Calculated properties

Crystal, Space group, Functional, Result
N4H16NbW3O12, #119, r2SCAN, "reflectance difference between polarizations at 633 nm 4 points; mean interband contribution to Im ε between 800 and 2500 nm 0.9; volume-normalized absorption cross-section of a small spherical particle in water, averaged over λ = 700–1350 nm 48.1 μm² per μm³; volume-normalized absorption cross-section of a small spherical particle in water, averaged over λ = 400–700 nm 6.1 μm² per μm³"
MgHf2N3, Immm, r2SCAN, "reflectance difference between polarizations at 633 nm 82 points; mean interband contribution to Im ε between 800 and 2500 nm 0.5; volume-normalized absorption cross-section of a small spherical particle in water, averaged over λ = 700–1350 nm 20.3 μm² per μm³; volume-normalized absorption cross-section of a small spherical particle in water, averaged over λ = 400–700 nm 21.2 μm² per μm³"
CuZnSe2, I-42d, r2SCAN, "reflectance difference between polarizations at 633 nm 4 points; mean interband contribution to Im ε between 800 and 2500 nm 12.0; volume-normalized absorption cross-section of a small spherical particle in water, averaged over λ = 700–1350 nm 35.1 μm² per μm³; volume-normalized absorption cross-section of a small spherical particle in water, averaged over λ = 400–700 nm 9.4 μm² per μm³"
CaSc3O3N, Pm-3m, r2SCAN, "reflectance difference between polarizations at 633 nm 0 points; mean interband contribution to Im ε between 800 and 2500 nm 4.0; volume-normalized absorption cross-section of a small spherical particle in water, averaged over λ = 700–1350 nm 3.8 μm² per μm³; volume-normalized absorption cross-section of a small spherical particle in water, averaged over λ = 400–700 nm 59.6 μm² per μm³"
Ta4N5, #87, r2SCAN+rVV10, reflectance difference between polarizations at 633 nm 15 points
Li4Bi3, Immm, r2SCAN, reflectance difference between polarizations at 633 nm 86 points
Al3PtLi2O6, #194, r2SCAN, "reflectance difference between polarizations at 633 nm 3 points; mean interband contribution to Im ε between 800 and 2500 nm 2.8; volume-normalized absorption cross-section of a small spherical particle in water, averaged over λ = 700–1350 nm 21.3 μm² per μm³; volume-normalized absorption cross-section of a small spherical particle in water, averaged over λ = 400–700 nm 13.9 μm² per μm³"
Sn3SbO8, #71, r2SCAN, "reflectance difference between polarizations at 633 nm 15 points; mean interband contribution to Im ε between 800 and 2500 nm 0.5; volume-normalized absorption cross-section of a small spherical particle in water, averaged over λ = 700–1350 nm 18.7 μm² per μm³; volume-normalized absorption cross-section of a small spherical particle in water, averaged over λ = 400–700 nm 6.9 μm² per μm³"